Simulation summary

DFT-r2SCAN gives a near-interface hydrogen interstitial in SiO$_2$/Si(001) model 2 (interface 2, 0.4 Å deep in Si, 2 bonded Si neighbours when charged +1, 1 when charged -1) (remark: one site in one model; a metastable level in HSE06; the same calculation in HSE06 missed its lab check) a transition level above valence band of Si (0/-1) of 0.53 eV.